formula, space group, method, result
monoclinic NiCo2SiO4, Cm, r²SCAN+U, "rms displacement u_rms of Si along [100] at T = 298 K 0.082 Å; Si rms displacement from equilibrium along b, ⟨u_b²⟩^(1/2), at 298 K 0.066 Å; square root of the c-axis mean-square displacement (MSD) of Si at 298 K 0.070 Å; rms displacement u_rms of O along [100] at T = 298 K 0.093 Å; O rms displacement from equilibrium along b, ⟨u_b²⟩^(1/2), at 298 K 0.081 Å; square root of the c-axis mean-square displacement (MSD) of O at 298 K 0.085 Å"
HfVSi2O7, C2, r²SCAN+U, "rms displacement u_rms of Hf along [100] at T = 298 K 0.058 Å; Hf rms displacement from equilibrium along b, ⟨u_b²⟩^(1/2), at 298 K 0.056 Å; square root of the c-axis mean-square displacement (MSD) of Hf at 298 K 0.058 Å; rms displacement u_rms of V along [100] at T = 298 K 0.070 Å; V rms displacement from equilibrium along b, ⟨u_b²⟩^(1/2), at 298 K 0.063 Å; square root of the c-axis mean-square displacement (MSD) of V at 298 K 0.073 Å"
orthorhombic SrCu2GeSe4, Ama2, DFT (r2SCAN), "rms displacement u_rms of Ge along [100] at T = 298 K 0.092 Å; Ge rms displacement from equilibrium along b, ⟨u_b²⟩^(1/2), at 298 K 0.100 Å; square root of the c-axis mean-square displacement (MSD) of Ge at 298 K 0.090 Å; rms displacement u_rms of Se along [100] at T = 298 K 0.099 Å; Se rms displacement from equilibrium along b, ⟨u_b²⟩^(1/2), at 298 K 0.108 Å; square root of the c-axis mean-square displacement (MSD) of Se at 298 K 0.098 Å"
InSnVF6, P1, r²SCAN+U+rVV10, "rms displacement u_rms of V along [100] at T = 298 K 0.135 Å; V rms displacement from equilibrium along b, ⟨u_b²⟩^(1/2), at 298 K 0.112 Å; square root of the c-axis mean-square displacement (MSD) of V at 298 K 0.117 Å; rms displacement u_rms of F along [100] at T = 298 K 0.158 Å; F rms displacement from equilibrium along b, ⟨u_b²⟩^(1/2), at 298 K 0.157 Å; square root of the c-axis mean-square displacement (MSD) of F at 298 K 0.159 Å"